Simulation summary

MgZrCo4 (F-43m), neutral cobalt monovacancy, 24 atoms per supercell, pure elements as reference | hybrid DFT (HSE06) (remark: doubtful: it includes the strain energy of another functional's geometry) | E_form 0.99 eV
ordered AlP0.75As0.25 (Amm2), neutral phosphorus monovacancy (site 1 of 4), 32 atoms per supercell, pure elements as reference | PBEsol+D3(BJ) (remark: doubtful: it includes the strain energy of another functional's geometry) | E_form 4.32 eV
Cr3GaTiSe8 (R3m), neutral titanium antisite on the chromium site, 26 atoms per supercell, pure elements as reference | DFT (r2SCAN) | E_form -1.32 eV
UFeGa5 (P4/mmm), neutral gallium monovacancy (12-fold site), 28 atoms per supercell, pure elements as reference | DFT (PBEsol) | E_form 2.28 eV
SrLa3Au4 (P4/mmm), neutral strontium antisite on the lanthanum site (site 2 of 3), 32 atoms per supercell, pure elements as reference | BEEF-vdW (remark: doubtful: it includes the strain energy of another functional's geometry) | E_form 0.02 eV
ordered LaNi2Ge0.5Si1.5 (P-4m2), neutral germanium antisite on the silicon site (4-fold site), 30 atoms per supercell, pure elements as reference | DFT-LDA (remark: doubtful: it includes the strain energy of another functional's geometry) | E_form 0.15 eV
Hf2ZrCo9 (C2/m), neutral hafnium monovacancy, 36 atoms per supercell, pure elements as reference | DFT (r2SCAN) (remark: doubtful) | E_form 2.53 eV
Ag3Al4 (R3), neutral aluminum interstitial, 28-atom cell, Al-rich growth conditions | r2SCAN+SOC (remark: doubtful: it includes the strain energy of another functional's geometry) | E_form 2.39 eV
Ba2Rh5Ge4 (Fmmm), neutral nitrogen at an interstitial site, 33 atoms per supercell, pure elements as reference | AM05 (remark: doubtful: it includes the strain energy of another functional's geometry) | E_form 0.29 eV
Al8NP7 (P-4m2), neutral oxygen at an interstitial site, 64 atoms per supercell, pure elements as reference | DFT (PBEsol) | E_form -2.08 eV
Zr3N2 (Immm), neutral zirconium monovacancy (site 1 of 2), 35-atom cell, Zr-rich growth conditions | DFT-LDA (remark: doubtful: it includes the strain energy of another functional's geometry) | E_form 4.53 eV
Cd4S3Te (P-4m2), neutral Cd vacancy (next to 2 S and 2 Te), 32-atom cell, from the pure elements | DFT-LDA (remark: doubtful: it includes the strain energy of another functional's geometry) | E_form 2.83 eV
HfSn4S6Se4 (P3m1), neutral sulfur monovacancy (site 3 of 6), 45 atoms per supercell, pure elements as reference | optB88-vdW (remark: doubtful: it includes the strain energy of another functional's geometry) | E_form 1.39 eV
Ba3YNb2O9 (P-3m1), neutral yttrium interstitial, 30 atoms per supercell, pure elements as reference | optB88-vdW (remark: doubtful: it includes the strain energy of another functional's geometry) | E_form 6.20 eV
Ca2PdAu3In2 (P3m1), neutral gold monovacancy (next to 3 Au, 4 Ca, 3 In and 1 Pd), 32 atoms per supercell, pure elements as reference | DFT (r2SCAN) | E_form 1.06 eV
SrPd4Si2 (P42/mnm), neutral boron at an interstitial site, 28 atoms per supercell, pure elements as reference | DFT (PBEsol) | E_form 1.22 eV
ordered Ga0.5Al0.5Sb (C222), neutral antimony monovacancy (site 2 of 2), 24 atoms per supercell, pure elements as reference | revTPSS (remark: doubtful: it includes the strain energy of another functional's geometry) | E_form 2.98 eV
Nb2CuSn (P4/mmm), neutral tin monovacancy, 32 atoms per supercell, pure elements as reference | DFT (r2SCAN) | E_form 3.36 eV
CaPt4Ag (F-43m), neutral platinum monovacancy, 24 atoms per supercell, pure elements as reference | hybrid DFT (HSE06) (remark: doubtful: it includes the strain energy of another functional's geometry) | E_form 2.03 eV
Ti2WCu (P4/mmm), neutral Ti-on-Cu antisite, 32-atom cell, from the pure elements | DFT (PBEsol) | E_form 0.55 eV
La2Ti2O7 (C2/m), neutral O vacancy (site 1 of 3), 33-atom cell, from the pure elements | MACE-MPA-0 (machine-learned potential) | E_form 6.25 eV
Ru5Rh7 (P2/m), neutral Rh vacancy (next to 10 Rh and 2 Ru), 24-atom cell, Ru-rich | DFT (PBEsol) | E_form 2.34 eV
Ga2AlN2As (Pm), neutral aluminum antisite on the gallium site (site 3 of 4), 24 atoms per supercell, pure elements as reference | hybrid DFT (HSE06) (remark: doubtful: it includes the strain energy of another functional's geometry) | E_form -1.09 eV
BaCu2Si (R-3m), neutral silicon antisite on the copper site, 32 atoms per supercell, pure elements as reference | vdW-DF-cx (remark: doubtful: it includes the strain energy of another functional's geometry) | E_form -0.08 eV